{"compound": "(101)-oriented Pt3Ge surface", "space_group": "I4/mcm, no. 140", "method": "DFT (r2SCAN)", "E_vac − EF [eV]": 5.32}
{"compound": "(100)-oriented Ti2Te surface", "space_group": "Pnma, no. 62", "method": "DFT (r2SCAN)", "E_vac − EF [eV]": 3.78}
{"compound": "VFe", "space_group": "Pm-3m", "system": "(210) surface", "method": "DFT (r2SCAN)", "E_vac − EF [eV]": 4.08}
{"compound": "(111)-oriented LaPd surface", "space_group": "Cmcm, no. 63", "method": "DFT (r2SCAN)", "E_vac − EF [eV]": 2.91}